{"compound": "ordered Cd₀.₅Zn₀.₅Te", "space_group": "P3m1", "system": "biaxially strained by +3% in the (0001) plane", "method": "PBEsol", "(0001) out-of-plane strain [%]": -1.884}
{"compound": "Sc4InN5", "space_group": "R-3m", "system": "-1% biaxial strain in the (0001) plane", "method": "LDA", "(0001) out-of-plane strain [%]": 0.537}
{"compound": "PdCo₃GeSi₃", "space_group": "R3", "system": "biaxially strained by +1% in the (0001) plane", "method": "PBE", "(0001) out-of-plane strain [%]": -0.787}
{"compound": "ordered Mg₀.₅Zn₀.₅SnO₃", "space_group": "R3", "system": "biaxially strained by +1% in the (0001) plane", "method": "PBEsol", "(0001) out-of-plane strain [%]": -0.818}
{"compound": "Au3In2", "space_group": "P-3m1", "system": "+1.2% biaxial strain in the (0001) plane", "method": "PBE", "(0001) out-of-plane strain [%]": -0.800}
{"compound": "w-BN", "system": "biaxially strained by -0.75% in the (0001) plane", "method": "PBEsol", "(0001) out-of-plane strain [%]": 0.085}
{"compound": "ordered Mg₀.₅Zn₀.₅S₀.₂₅Se₀.₇₅", "space_group": "P3m1", "system": "biaxially strained by -0.5% in the (0001) plane", "method": "PBEsol", "(0001) out-of-plane strain [%]": 0.390}
{"compound": "TiMo₂C₃", "space_group": "P6̄m2", "system": "biaxially strained by +1.5% in the (0001) plane", "method": "PBE", "(0001) out-of-plane strain [%]": -0.558}
{"compound": "hexagonal GaP", "system": "biaxially strained by +0.75% in the (0001) plane", "method": "PBE", "(0001) out-of-plane strain [%]": -0.256}
{"compound": "CrFe3O6", "space_group": "R3", "system": "+1% biaxial strain in the (0001) plane", "method": "PBE", "(0001) out-of-plane strain [%]": -0.903}
{"compound": "akimotoite (MgSiO₃)", "system": "biaxially strained by -2% in the (0001) plane", "method": "PBE", "(0001) out-of-plane strain [%]": 0.883}
{"compound": "MoN", "space_group": "P6₃/mmc", "system": "biaxially strained by +2% in the (0001) plane", "method": "PBEsol", "(0001) out-of-plane strain [%]": -1.057}